Within r2SCAN+rVV10//rev-vdW-DF2, Ti(CH3CH(CH3)O) adsorbed on Si-terminated C54-TiSi2(111) (remark: the same calculation in rev-vdW-DF2 missed its lab check) is found to have a formation energy relative to Ti(s), CH$_{4}$(g), H$_{2}$O(g) and H$_{2}$(g) of -0.06 eV.
a single Cl-for-O substitution in an amorphous oxide with cation composition In:Ga:Zn = 3:1:1 (E$_{F}$ at CBM, vs. ½Cl$_{2}$ and ½O$_{2}$, original O-site coordination: 1 Zn (2.07 Å) + 3 In (2.12, 2.16, 2.22 Å)) was studied in HSE (remark: a learned potential made the glass; not checked against measurements; one site in one model), where its defect formation energy E^f[X^q] for q = +1 equals 2.15 eV.
CH$_{3}$C on Al/Ni-terminated NiAl(110) was studied in r2SCAN+rVV10//rev-vdW-DF2 (remark: the same calculation in rev-vdW-DF2 missed its lab check), where its E$_{f}$ (vs. CH$_{4}$(g), H$_{2}$(g)) equals 2.25 eV.
Within r2SCAN+rVV10//rev-vdW-DF2, Hf(HN(CH3)2)N adsorbed on Hf/N-terminated HfN(100) (remark: the same calculation in rev-vdW-DF2 missed its lab check; the program warned about an electronic state) is found to have a formation energy relative to Hf(s), CH$_{4}$(g), NH$_{3}$(g) and H$_{2}$(g) of 1.02 eV.
the CCHCCHO adsorbate on Mo(321) was studied in rev-vdW-DF2 (remark: this method missed its lab check), where its formation energy referenced to gas-phase CH$_{4}$, H$_{2}$O and H$_{2}$ equals 2.57 eV.
Within optB88-vdW//rev-vdW-DF2, CH3C(CH)OH adsorbed on Rh(111) (remark: the same calculation in rev-vdW-DF2 missed its lab check) is found to have a formation energy referenced to gas-phase CH$_{4}$, H$_{2}$O and H$_{2}$ of 2.38 eV.
a single Cl-for-O substitution in an amorphous oxide with cation composition In:Ga:Zn = 1:2:1 (relative to half a molecule each of Cl$_{2}$ and O$_{2}$, electron chemical potential at the CBM, O site with original nearest neighbours Ga at 1.84, 1.87 Å and Zn at 2.33 Å) was studied in DD-PBE0 (remark: a learned potential made the glass; not checked against measurements; one site in one model), where its defect formation energy E^f[X^q] for q = +1 equals 1.59 eV and its defect formation energy E^f[X^q] for q = -1 equals 2.47 eV.
Al(iPr-amd)Cl adsorbed on Al-terminated θ-CuAl2(001) (iPr-amd: N,N'-diisopropylacetamidinate) was studied in r2SCAN+rVV10//rev-vdW-DF2 (remark: the same calculation in rev-vdW-DF2 missed its lab check), where its ΔE$_{f}$ (vs. Al(s), CH$_{4}$(g), NH$_{3}$(g), HCl(g), H$_{2}$(g)) equals 4.10 eV.